With GGA-PBEsol, we obtain for K2NiBr5 in I4mm a compression modulus of 15 GPa.
With GGA-PBEsol, we obtain for AuCdAlTe3 in Cm a compression modulus of 50 GPa.
With MACE-MPA-0 (machine-learned potential), we obtain for LiPr2O3H in Immm a compression modulus of 133 GPa.
Calculations on Ta2Ti2Ru in I4/mmm with r²SCAN yield a compression modulus of 176 GPa.
With MACE-MPA-0 (machine-learned potential), we obtain for ZrIr2Li in P4/mmm a compression modulus of 169 GPa.
With GGA-PBEsol, we obtain for Ta3VN2 in P3m1 a compression modulus of 276 GPa.
With HSE, we obtain for Fe2CoGe in P4/mmm a compression modulus of 131 GPa.
Calculations on Ti3Mo3PdAl in R3 with GGA-PBEsol yield a compression modulus of 190 GPa.
With PET-OMat-S (machine-learned potential), we obtain for In4Ga2P5As in P3m1 a compression modulus of 60 GPa.
Calculations on Y2PdSn3 in Cm with GGA-PBEsol yield a compression modulus of 81 GPa.
With GGA-PBEsol, we obtain for Sc6Bi3TeSe2 in C2/m a compression modulus of 73 GPa.
With GGA-PBEsol, we obtain for BaRh2Sb2 in I4/mmm a compression modulus of 68 GPa.